crystal  symmetry  system  functional  remark  result
surface reaction cyclo[CH2CHCHCHCHCH](ads) → C6H6(ads) + H(ads) on Ru(0001)  -  -  r2SCAN+rVV10//rev-vdW-DF2  not checked against measurements  reaction energy (each species adsorbed separately) -0.70 eV
dehydrated a-SiO2 (strained, exposed Si sites, 1.4 free OH nm⁻²)  -  N atom (in C3H8N; bonded to 2 C, and to Si of the surface) of reacted Hf(NEtMe)4 (split into C6H16HfN2 (on O and Si) and 2 × C3H8N (on Si)), adsorbed at an areal density of 0.69/nm²  PBEsol ΔSCF on r2SCAN+rVV10 geometries  its lab check passed, but had no case like this; one small patch, and a learned potential made the glass; the surface is metastable, as it has a lower form; other products may be lower  core-level N 1s binding energy (from the vacuum level of the adsorbate-free surface, calibrated to one measured line) 403.90 eV
titanium silicide (TiSi2)  Fddd  structure type C54, axis convention c > a > b, tensile axis [110], other σ_ij = 0  r2SCAN meta-GGA  -  stiffness of the softest long-wavelength acoustic wave (at 12.5% tensile strain) 50.9 GPa
a-InGaZnO4 (6.9 OH/nm²)  -  reaction Ru(tmm)(CO)3 → Ru(tmm)(CO)2* + CO (Ru(tmm)(CO)3 = tricarbonyl(trimethylenemethane)ruthenium), 10 Pa gas pressure, 1.16 nm² cell  transition-state theory on r2SCAN+rVV10  this method missed its lab check on sticking probabilities; one patch of a glass that a learned potential made; the slab has a lower form; with estimated vibrations  log10 of the net rate per site in s⁻¹, ignoring competing reactions (150 °C) -9.3; log10 of the net rate per site in s⁻¹, ignoring competing reactions (250 °C) -7.6; log10 of the net rate per site in s⁻¹, ignoring competing reactions (350 °C) -6.5; log10 of the net rate per site in s⁻¹, ignoring competing reactions (450 °C) -5.6
antipolar orthorhombic (Pbca) HfO2  -  clamped to the polar phase's (001) plane at +3% biaxial strain, in its own lowest orientation  HSE06 on r2SCAN+rVV10 geometries  not checked against measurements  theoretical band gap 5.85 eV
unsaturated Si bond with three Si back-bonds near the SiO2/Si0.75Ge0.25(001) interface, Si0.75Ge0.25 being strained to Si  -  0.8 Å into the Si0.75Ge0.25 from interface 2, total charge +1, reaction: Si-H + H in a bond of the channel → bare Si + H2  HISS  one path at one site in one model; the H2 is bound to the site; the same calculation in HSE06 missed its lab check  energy of the transition state relative to the neutral dangling bond alone, H2 in the gas and a hole at the valence edge of Si0.75Ge0.25 0.65 eV; energy of the final state relative to the neutral dangling bond alone, H2 in the gas and a hole at the valence edge of Si0.75Ge0.25 0.21 eV
V_O in a-In-Ga-Zn-O (In:Ga:Zn = 2:3:1)  -  structure 3, 174 atoms per cell, E_F = E_C, μ = ½E(O2)  HSE06 (relaxed in HSE06)  a learned potential made the glass; not checked against measurements  formation energy at the most stable site (charge +2) 2.37 eV; formation energy at the most stable site (charge 0) 2.38 eV
Mo(110) + (2×1)-O(3-fold hollow) at θ = 1/2  -  HfCl4 adsorbed, A = 1.12 nm² per cell  r2SCAN+rVV10  not checked against measurements  molecular adsorption energy (negative if bound) -2.45 eV